compound & space group & system & method & remark & result & experiment \\
\hline
FeZn$_2$Al$_3$Ga$_3$ & P$\bar{6}$2m & - & DFT (PBEsol) & - & V/N 15.1 A^3/atom & - \\
Sr$_2$BiAsO$_2$Te$_3$ & Cm & on the lattice of Sr2BiSbO2Te3 & mTASK & - & calculated E$_g$ 1.27 eV & - \\
Ta$_4$Co$_7$Ag & R$\bar{3}$m & -3% uniaxial strain along [1-100], other dimensions held & DFT (r2SCAN) & - & average nearest-neighbor distance ⟨d$_{NN}$⟩ 2.469 Å; distance from cobalt to the closest atom in its first coordination shell 2.313 Å; longest Co–neighbour distance in the first coordination sphere 2.531 Å & - \\
PbMg2ZnSe4 & Pm & - & GW (G₀W₀@r2SCAN) & - & calculated E$_g$ 1.90 eV & - \\
K2Al2Se3S & Pm & on the lattice of Rb2Al2Se3S & mBEEF & - & strong-absorption onset (α = 10 μm⁻¹) 4.467 eV; reflectance R at λ = 589 nm 10.50 %; index of refraction at 589 nm 1.959; imaginary refractive index (589 nm) 0.000; index of refraction at 193 nm 2.575; imaginary refractive index (193 nm) 1.338 & - \\
CMn2 & P-3m1 & - & DFT (r2SCAN) & - & longitudinal wave speed c$_L$ in a polycrystal 5.926 km/s; polycrystalline transverse sound velocity 3.620 km/s; Debye temperature from elastic constants 545.1 K & - \\
zinc tantalate (ZnTa$_2$O$_6$) & P4$_2$/mnm & +1.5% biaxial strain in the (100) plane, other dimensions held & DFT (r2SCAN) & - & calculated E$_g$ 3.29 eV & unstrained ZnTa2O6 (Pbcn): band gap = 4.36 eV \\
In$_2$Al$_3$N$_3$P$_2$ & R3m & +1.5% uniaxial strain along [0001] & DFT (r2SCAN) & - & V/N 16.1 A^3/atom & - \\
Sc3CrN & Pm-3m & - & DFT (LDA) & not the ground state; doubtful: it includes the strain energy of another functional's geometry & formation energy from the elements -0.62 eV/atom & - \\
Co$_3$Cu$_3$Al$_2$ & Amm2 & -0.75% biaxial strain in the (001) plane & DFT (PBEsol) & - & calculated E$_g$ 0.00 eV & - \\
LaAg$_5$Se$_4$ & C2/m & +0.8% biaxial strain in the (100) plane & MACE-MPA-0 (machine-learned potential) & - & V/N 25.2 A^3/atom & - \\
CoPd$_3$ & Pmmn & spins 90° spiral & DFT (PBEsol) & - & average nearest-neighbor distance ⟨d$_{NN}$⟩ 2.656 Å & - \\
Fe5Si & P-3m1 & -0.5% biaxial strain in the (0001) plane & DFT (LDA) & - & total magnetic moment per atom 1.42 Bohr magnetons per atom & - \\
AgBC4N4 & P-43m & at 6 GPa & B1WC & - & calculated E$_g$ 5.67 eV & - \\
Mg$_5$Y & Cmmm & - & MEAM (force field) & - & V/N 24.1 A^3/atom & - \\
CaCu$_5$As$_4$ & P$\bar{3}$m1 & - & BLYP & - & formation energy from the elements -0.07 eV/atom & - \\
InSnCrF6 & P3 & - & N12 & doubtful: it includes the strain energy of another functional's geometry & formation energy from the elements -2.34 eV/atom & - \\
Ta$_3$WAl$_{12}$ & Immm & +1% biaxial strain in the (001) plane & DFT (PBEsol) & - & electronic density of states near the Fermi level (within about 0.4 eV) 0.294 states/eV per atom; strain energy 3.305 meV atom⁻¹; mean in-plane normal stress in the tension-positive convention 3.397 GPa & - \\
Mo$_2$RuNiSi$_2$ & F$\bar{4}$3m & - & DFT (r2SCAN) & - & unit-cell edge length a 11.37 Å; crystallographic density D$_x$ 7.373 g/cm³; average nearest-neighbor distance ⟨d$_{NN}$⟩ 2.437 Å & - \\
TiNi$_7$ & P$\bar{6}$m2 & on the lattice of VNi7 & hybrid DFT (HSE06) & - & calculated E$_g$ 0.00 eV & - \\
CaPt$_2$Al & P4/mmm & - & DFT (r2SCAN) & - & crystallographic density D$_x$ 11.14 g/cm³; average nearest-neighbor distance ⟨d$_{NN}$⟩ 2.717 Å; unit-cell edge length a 3.024 Å; unit-cell parameter c 7.452 Å; Ca-site bond length averaged over the 12 nearest neighbours 3.063 Å & - \\
AuPd$_4$ & R$\bar{3}$m & - & EAM (force field) & - & V/N 15.2 A^3/atom & - \\
AgScInAl & Pmmm & -1.5% uniaxial strain along [010] & DFT (r2SCAN) & - & calculated E$_g$ 0.00 eV & - \\
PbZrO3 & Amm2 & +1.5% uniaxial strain along [001] & AK13 & - & calculated E$_g$ 3.96 eV & - \\
CoPtNi$_3$Al$_5$ & I4mm & - & DFT (PBEsol) & - & formation energy from the elements -0.71 eV/atom & - \\
ScCu4Sn & F-43m & - & DFT (PBEsol) & - & electronic density of states near the Fermi level (within about 0.2 eV) 0.674 states/eV per atom & - \\
MgCo$_2$O$_3$ & C2/m & - & rigid-ion Morse (force field) & - & lowest zone-centre optic mode frequency (negative when imaginary) 153.4 cm-1 & - \\
Pd4Ag2Au3 & Immm & - & DFT (PBEsol) & - & electronic density of states near the Fermi level (within about 0.2 eV) 0.534 states/eV per atom & - \\
molybdenum diphosphide (MoP$_2$) & Cmc2$_1$ & - & DFT (PBEsol) & - & formation energy from the elements -0.64 eV/atom & - \\
Pt2CuAl4 & C2/m & - & DFT (r2SCAN) & - & bulk modulus 144 GPa & - \\
Ga$_4$Al$_3$PAs$_6$ & R3m & - & hybrid DFT (HSE06) & - & calculated E$_g$ 1.88 eV & - \\
Zn$_2$SnTe$_4$ & I$\bar{4}$2m & - & PET-OMAD-S (machine-learned potential) & - & V/N 30.8 A^3/atom & - \\